{"compound": "CsInBr2", "space_group": "R-3m", "method": "DD-RSH-CAM", "calculated E_gap [eV]": 4.33}
{"compound": "Nb3NiMo4", "space_group": "P4/mmm", "method": "HSEsol", "calculated E_gap [eV]": 0.00}